{"formula": "Ti2Pt3Zn2", "sg": "R-3m", "case": "(0001) surface, 6.6 Å film", "xc": "LDA", "remark": "doubtful: it includes the strain energy of another functional's geometry", "surface energy [J/m2]": 1.17}
{"formula": "D024 TiPt3", "sg": "P63/mmc", "case": "Ge substituting for Ti (site 2 of 2), 1 in 12", "xc": "HSEsol", "N(E) within ~0.4 eV of E_F [states/eV per atom]": 0.252}
{"formula": "In2NAs", "sg": "Pmc21", "case": "(110) surface, 6.7 Å film", "xc": "HSE06", "calculated E_gap [eV]": 1.43}
{"formula": "Zn2WO4", "sg": "C2/c", "xc": "HSE06", "E_form [eV atom⁻¹]": -1.61}